crystal	space group	case	functional	shortest interatomic distance from Cd in the bulk crystal (charge state -1) [Å]	Löwdin charge of Cd in the bulk, charge state -1 [e]
cubic InP	F-43m	substitutional Cd on the In site at the P-core 30° Shockley partial, Burgers vector 1/6⟨112⟩, line along ⟨110⟩, glide plane (111), core structure: glide set, with its core atoms paired along the line, one defect per 16.7 Å of line	DFT (r2SCAN)	2.56	1.30
GaAs	F-43m	Cd on Ga's site at the Ga core of the 90° Shockley partial, Burgers vector 1/6⟨112⟩, line along ⟨110⟩, glide plane (111), core structure: glide set, with the double-period reconstruction, one defect per 16.0 Å of line	DFT (r2SCAN)	2.58	1.29